DFT results

At the optB88-vdW//rev-vdW-DF2 level, the reaction SiH3N(CH3)2* → N(CH3)2* + SiH3* on Mo(110) (remark: the same calculation in rev-vdW-DF2 missed its lab check; it probably has a faster way to split) shows an activation energy from the adsorbed reactant of 0.51 eV and a saddle-point energy with respect to the gaseous reactant of -2.36 eV. At the DFT (PBEsol) level, W_2 cluster on an h-BN monolayer (lowest-lying isomer found, unreacted with the support) (remark: the same calculation in r2SCAN+rVV10 missed its lab check; the flat form isn't level) shows an Eb/n relative to isolated adatoms (positive = attractive) of 2.76 eV, an E_(N−1) + E1 − EN (adsorbed clusters and isolated adatom) of 5.51 eV, an energy per metal atom referenced to the bulk phase of the metal of 6.07 eV and an Eb/n relative to isolated gas-phase atoms (positive = bound) of 3.08 eV. According to r²SCAN+rVV10, the reaction Si-CH3 + HF → Si-F + CH4 of one molecule with one Si-CH3 bond in organosilicate glass (SiCOH) with one methyl group to each Si (modelled as Si22C22O33H66) (at one 1.85 Å bond picked for a low product, with the attacked Si bonded to 3 O and 1 C, and the leaving C to 3 H and 1 Si at angles of 110°, 110° and 113° to the bond, at the transition state) (remark: the glass is a bond-switching model) has a QTAIM charge of the attacked Si center of 3.20 e, a Bader charge q(C) of the leaving atom of -0.66 e, a Bader charge of the fluorine from the molecule of -0.80 e and a Bader charge q(H) of the transferred atom of 0.44 e. According to DD-PBE0 on HSE06 geometries, a N–C defect pair (N_Si–C_Si) in diamond cubic silicon (Fd-3m) (charge 0, spin 1/2, about C3v symmetry, nucleus: C with 3 Si at 1.90 Å, part of the defect and with the most spin) (remark: sensitive to the k-mesh) has a ∫(ρ↑ − ρ↓) dV over the atom's Voronoi cell of 0.405 electrons. At the r²SCAN+rVV10 level, a short-circuited Ru(0001)/Hf0.5Zr0.5O2(111)/Ru(0001) capacitor with a polar Pca2_1 film (10 cation planes thick, ordered alloy, hcp Ru strained to fit the film, abrupt single-domain model, polarization counted from cubic fluorite, at the interface that the polarization points away from) (remark: not checked against measurements) shows an interface distance d from the film's terminal cations to the electrode's first atomic layer of 2.89 Å, a rumpling of the electrode's first atomic plane of 0.15 Å, a QTAIM charge per unit area on the closer half of the electrode of 1.32 e/nm², a mean O Bader charge (outermost O sites of the film) of -1.24 e and a largest outward offset of the film's O from its terminal cation layer of 0.98 Å. At the DFT (r2SCAN) level, an O atom (bonded to 2 In and 2 Ga at 1.92 to 2.33 Å) in amorphous indium gallium zinc oxide with an atomic ratio of In:Ga:Zn = 4:2:3 (melt-quench model no. 4, without defects) (remark: such values missed their lab check; a learned potential made the glass) shows a ¹⁷O quadrupolar coupling constant C_Q of 1.95 MHz and an electric field gradient asymmetry parameter of 0.15. According to r²SCAN+rVV10, oxygen-deficient Sc-doped rutile TiO2 (2 Ti-site Sc and 1 O vacancy in 8 f.u.) (lowest-energy configuration found, (101) film coherently strained to RuO2, space group P1) (remark: not checked against measurements) has a Sc-site ECoN of 6, a max. Sc displacement from ideal site of 0.09 Å and a max. O displacement from ideal site of 0.21 Å. At the hybrid DFT (HSE06) level, interstitial Si in zinc-blende GaAs (F-43m) (with the pure elements as reservoirs) (remark: a lower state may be missing; not checked against measurements) shows a ΔHf (EF = E_VBM + Eg/2) of 4.03 eV, an equilibrium charge state for a mid-gap Fermi level of 2 e and an energy of formation for net charge +2 with the electron chemical potential at the VBM of 2.67 eV.